Simulation summary

La2GaSn2 (Pbam) by DFT (r2SCAN) -> formation energy -0.79 eV per atom
zirconium gold antimonide (Zr5AuSb3) (#193) by DFT (r2SCAN) -> formation energy -0.83 eV per atom
Hf-Ag compound HfAg (#129) by DFT (r2SCAN) -> formation energy -0.11 eV per atom
Mo (Im-3m) by DFT-PBE -> formation energy 0.00 eV per atom